Simulation summary

Within HSE06-D3(BJ)//r2SCAN+rVV10, the etch step (*O)Si(OH)3 + H2O(g) + H2O(g) → *OH + H2O(g) + Si(OH)4(g) (H2O breaking the last Si-O back bond, with a second H2O as the proton's relay; once the site has reacted with 2 H2O) on amorphous SiO2 with 4.1 OH per nm² (at the Si that starts bonded to O at 1.61, O at 1.61, O at 1.63 and O at 1.65 Å, whose 1.63 Å bond breaks, 1.45 nm² cell) (remark: one patch of a glass that a learned potential made; one site of one small amorphous model; the surface is metastable, as it has a lower form) is found to have a lowest unoccupied level of the slab (after the step, with any gaseous product gone, relative to vacuum) of -1.41 eV.
The etch step (*Si)3SiCl + HF(g) → (*Si)3SiF + HCl(g) (HF replacing Cl) on Si(111), with one Cl on each top Si atom (1.15 nm² cell) was studied in r2SCAN+rVV10 (remark: its k-points omit Γ, so the gap may be too wide), where its lowest unoccupied level of the slab (after the step, with any gaseous product gone, relative to vacuum) equals -4.77 eV.
The etch step (*Ge)(*GeH)2GeF + HF(g) + NH3(g) → (*Ge)(*GeH)GeF2 + *GeH2 + NH3(g) (HF breaking the Ge-Ge chain bond, with NH3 as the proton's relay) on H-terminated Ge(110) (one H per surface Ge atom) (1.36 nm² cell) was studied in r2SCAN+rVV10 (remark: its k-points omit Γ, so the gap may be too wide), where its lowest unoccupied level of the slab (after the step, with any gaseous product gone, relative to vacuum) equals -3.22 eV.
The etch step (*N)ZrF3 + HF(g) → *NH + ZrF4(g) (HF breaking the last Zr-N back bond; once the site has reacted with 2 HF; Zr in place of the reacting Si atom; the site also has a dative bond to *NH2) on β-Si3N4(0001) with 6.0 NH2 and 6.0 NH per nm² (1.50 nm² cell) was studied in HSE06-D3(BJ)//r2SCAN+rVV10, where its lowest unoccupied level of the slab (after the step, with any gaseous product gone, relative to vacuum) equals -0.73 eV.